crystal; functional; remark; barrier height from the separately adsorbed reactants [eV]
conversion of adsorbed CH₂C(C)O and adsorbed oxygen into adsorbed CHC(C)O and adsorbed OH on Mo(111); RPBE//rev-vdW-DF2; the barrier may be too low, as DFT didn't follow the whole path; 1.26